Computed values

We ran r²SCAN on r²SCAN+rVV10 geometries on Nb-for-Hf substitution at the (100)-plane 180° ferroelectric domain wall in o-phase (Pca2_1) HfO2 (with the tetragonal pattern reversed and the polar layers in register, charge +1, defect at (0, 0, 0) of the non-polar parent's cell, one defect per 51 Å² of wall, wall moving with oxygen crossing the cation plane) (remark: not checked against measurements) and found that its barrier to domain-wall motion in the defect-free reference, same wall area is 0.090 eV.
When W-for-Hf substitution at the (100)-plane 180° ferroelectric domain wall in o-phase (Pca2_1) HfO2 (with the tetragonal pattern kept and the polar layers in register, charge +2, defect at (0, 0, 0) of the non-polar parent's cell, one defect per 51 Å² of wall, wall moving with oxygen staying in its cation tetrahedron) is calculated with PBEsol on r²SCAN+rVV10 geometries (remark: not checked against measurements; depends on the cell's width), the barrier to domain-wall motion in the defect-free reference, same wall area is 0.321 eV.